According to optB88-vdW//rev-vdW-DF2, Al(C₂H₅)₂I adsorbed on the (110) facet of Al₃Ta with Al as the terminating layer (remark: the same calculation in rev-vdW-DF2 missed its lab check on binding energies; some starts fell apart, so it may be short-lived) has an adsorption Gibbs free energy ΔG_ads(T, p) at T = 200 °C and p = 10 Pa, harmonic approximation of -0.33 eV, an adsorption Gibbs free energy ΔG_ads(T, p) at T = 300 °C and p = 10 Pa, harmonic approximation of -0.04 eV and an adsorption Gibbs free energy ΔG_ads(T, p) at T = 400 °C and p = 10 Pa, harmonic approximation of 0.25 eV.
At the optB88-vdW//rev-vdW-DF2 level, CH₂CO on Ni-terminated δ-Ni₂Si(100), indexed with b < a < c (remark: the same calculation in rev-vdW-DF2 missed its lab check on binding energies) shows an adsorption Gibbs free energy ΔG_ads(T, p) at T = 200 °C and p = 10 Pa, harmonic approximation of -0.03 eV, an adsorption Gibbs free energy ΔG_ads(T, p) at T = 300 °C and p = 10 Pa, harmonic approximation of 0.23 eV and an adsorption Gibbs free energy ΔG_ads(T, p) at T = 400 °C and p = 10 Pa, harmonic approximation of 0.49 eV.
At the optB88-vdW//rev-vdW-DF2 level, Rh(Me-amd)(CO)2 adsorbed on Al/Rh-terminated RhAl(110) (Me-amd: N,N'-dimethylacetamidinate) (remark: the same calculation in rev-vdW-DF2 missed its lab check on binding energies) shows an adsorption Gibbs free energy ΔG_ads(T, p) at T = 200 °C and p = 10 Pa, harmonic approximation of -1.45 eV, an adsorption Gibbs free energy ΔG_ads(T, p) at T = 300 °C and p = 10 Pa, harmonic approximation of -1.13 eV and an adsorption Gibbs free energy ΔG_ads(T, p) at T = 400 °C and p = 10 Pa, harmonic approximation of -0.80 eV.
At the r2SCAN+rVV10//rev-vdW-DF2 level, O₃(ads) on Ir(111) (remark: the same calculation in rev-vdW-DF2 missed its lab check on binding energies; some starts fell apart, so it may be short-lived) shows an adsorption Gibbs free energy ΔG_ads(T, p) at T = 200 °C and p = 10 Pa, harmonic approximation of -1.85 eV, an adsorption Gibbs free energy ΔG_ads(T, p) at T = 300 °C and p = 10 Pa, harmonic approximation of -1.60 eV and an adsorption Gibbs free energy ΔG_ads(T, p) at T = 400 °C and p = 10 Pa, harmonic approximation of -1.36 eV.
According to optB88-vdW//rev-vdW-DF2, surface-bound CH₃CHNCH₃ on IrSi (011) in the b < a < c axis setting, Si-terminated (remark: the same calculation in rev-vdW-DF2 missed its lab check on binding energies) has an adsorption Gibbs free energy ΔG_ads(T, p) at T = 200 °C and p = 10 Pa, harmonic approximation of -0.37 eV, an adsorption Gibbs free energy ΔG_ads(T, p) at T = 300 °C and p = 10 Pa, harmonic approximation of -0.11 eV and an adsorption Gibbs free energy ΔG_ads(T, p) at T = 400 °C and p = 10 Pa, harmonic approximation of 0.15 eV.
At the r2SCAN+rVV10//rev-vdW-DF2 level, adsorbed 1,3-C6H8 (cyclohexadiene) on Mo(110) (chd: 1,3-cyclohexadiene) (remark: the same calculation in rev-vdW-DF2 missed its lab check on binding energies) shows an adsorption Gibbs free energy ΔG_ads(T, p) at T = 200 °C and p = 10 Pa, harmonic approximation of -1.76 eV, an adsorption Gibbs free energy ΔG_ads(T, p) at T = 300 °C and p = 10 Pa, harmonic approximation of -1.48 eV and an adsorption Gibbs free energy ΔG_ads(T, p) at T = 400 °C and p = 10 Pa, harmonic approximation of -1.19 eV.
According to RPBE//rev-vdW-DF2, Al(C₂H₅)F₂ adsorbed on the (100) facet of RuAl with Al as the terminating layer (remark: the same calculation in rev-vdW-DF2 missed its lab check on binding energies) has an adsorption Gibbs free energy ΔG_ads(T, p) at T = 200 °C and p = 10 Pa, harmonic approximation of -0.29 eV, an adsorption Gibbs free energy ΔG_ads(T, p) at T = 300 °C and p = 10 Pa, harmonic approximation of 0.00 eV and an adsorption Gibbs free energy ΔG_ads(T, p) at T = 400 °C and p = 10 Pa, harmonic approximation of 0.28 eV.
According to RPBE//rev-vdW-DF2, NH3 adsorbed on Pt(111) (remark: the same calculation in rev-vdW-DF2 missed its lab check on binding energies) has an adsorption Gibbs free energy ΔG_ads(T, p) at T = 200 °C and p = 10 Pa, harmonic approximation of 0.53 eV, an adsorption Gibbs free energy ΔG_ads(T, p) at T = 300 °C and p = 10 Pa, harmonic approximation of 0.75 eV and an adsorption Gibbs free energy ΔG_ads(T, p) at T = 400 °C and p = 10 Pa, harmonic approximation of 0.96 eV.
At the r2SCAN+rVV10//rev-vdW-DF2 level, WO2F adsorbed on W(110) (remark: the same calculation in rev-vdW-DF2 missed its lab check on binding energies) shows an adsorption Gibbs free energy ΔG_ads(T, p) at T = 200 °C and p = 10 Pa, harmonic approximation of -4.21 eV, an adsorption Gibbs free energy ΔG_ads(T, p) at T = 300 °C and p = 10 Pa, harmonic approximation of -3.91 eV and an adsorption Gibbs free energy ΔG_ads(T, p) at T = 400 °C and p = 10 Pa, harmonic approximation of -3.62 eV.
At the r2SCAN+rVV10//rev-vdW-DF2 level, AlH₂F adsorbed on CoAl(110) exposing both Al and Co atoms (remark: the same calculation in rev-vdW-DF2 missed its lab check on binding energies; the slab's lower magnetic state isn't used) shows an adsorption Gibbs free energy ΔG_ads(T, p) at T = 200 °C and p = 10 Pa, harmonic approximation of -2.82 eV, an adsorption Gibbs free energy ΔG_ads(T, p) at T = 300 °C and p = 10 Pa, harmonic approximation of -2.58 eV and an adsorption Gibbs free energy ΔG_ads(T, p) at T = 400 °C and p = 10 Pa, harmonic approximation of -2.35 eV.
At the optB88-vdW//rev-vdW-DF2 level, CH₃CCH adsorbed on Si-terminated t-MoSi₂(112) (remark: the same calculation in rev-vdW-DF2 missed its lab check on binding energies) shows an adsorption Gibbs free energy ΔG_ads(T, p) at T = 200 °C and p = 10 Pa, harmonic approximation of -0.74 eV, an adsorption Gibbs free energy ΔG_ads(T, p) at T = 300 °C and p = 10 Pa, harmonic approximation of -0.46 eV and an adsorption Gibbs free energy ΔG_ads(T, p) at T = 400 °C and p = 10 Pa, harmonic approximation of -0.18 eV.
According to r2SCAN+rVV10//rev-vdW-DF2, CH3CH(CH3)NC(CH3)NC(CH3)CH3 adsorbed on Al/Ni-terminated NiAl(110) (remark: the same calculation in rev-vdW-DF2 missed its lab check on binding energies) has an adsorption Gibbs free energy ΔG_ads(T, p) at T = 200 °C and p = 10 Pa, harmonic approximation of -0.30 eV, an adsorption Gibbs free energy ΔG_ads(T, p) at T = 300 °C and p = 10 Pa, harmonic approximation of 0.04 eV and an adsorption Gibbs free energy ΔG_ads(T, p) at T = 400 °C and p = 10 Pa, harmonic approximation of 0.38 eV.
According to optB88-vdW//rev-vdW-DF2, CH3NC(CH3)NCH2 adsorbed on Al/Sc-terminated Al3Sc(111) (remark: the same calculation in rev-vdW-DF2 missed its lab check on binding energies) has an adsorption Gibbs free energy ΔG_ads(T, p) at T = 200 °C and p = 10 Pa, harmonic approximation of -1.67 eV, an adsorption Gibbs free energy ΔG_ads(T, p) at T = 300 °C and p = 10 Pa, harmonic approximation of -1.37 eV and an adsorption Gibbs free energy ΔG_ads(T, p) at T = 400 °C and p = 10 Pa, harmonic approximation of -1.08 eV.
At the r2SCAN+rVV10//rev-vdW-DF2 level, RuO2 adsorbed on Ru(10-15) (remark: the same calculation in rev-vdW-DF2 missed its lab check on binding energies) shows an adsorption Gibbs free energy ΔG_ads(T, p) at T = 200 °C and p = 10 Pa, harmonic approximation of -5.70 eV, an adsorption Gibbs free energy ΔG_ads(T, p) at T = 300 °C and p = 10 Pa, harmonic approximation of -5.42 eV and an adsorption Gibbs free energy ΔG_ads(T, p) at T = 400 °C and p = 10 Pa, harmonic approximation of -5.15 eV.
At the rev-vdW-DF2 level, Mo(N(CH3)2)4 adsorbed on Mo/N-terminated β-Mo2N(001) (remark: this method missed its lab check on binding energies) shows an adsorption Gibbs free energy ΔG_ads(T, p) at T = 200 °C and p = 10 Pa, harmonic approximation of -2.18 eV, an adsorption Gibbs free energy ΔG_ads(T, p) at T = 300 °C and p = 10 Pa, harmonic approximation of -1.81 eV and an adsorption Gibbs free energy ΔG_ads(T, p) at T = 400 °C and p = 10 Pa, harmonic approximation of -1.43 eV.
At the optB88-vdW//rev-vdW-DF2 level, HI on the Ni/Si-terminated NiSi(010) surface (b < a < c setting) (remark: the same calculation in rev-vdW-DF2 missed its lab check on binding energies) shows an adsorption Gibbs free energy ΔG_ads(T, p) at T = 200 °C and p = 10 Pa, harmonic approximation of 0.62 eV, an adsorption Gibbs free energy ΔG_ads(T, p) at T = 300 °C and p = 10 Pa, harmonic approximation of 0.84 eV and an adsorption Gibbs free energy ΔG_ads(T, p) at T = 400 °C and p = 10 Pa, harmonic approximation of 1.04 eV.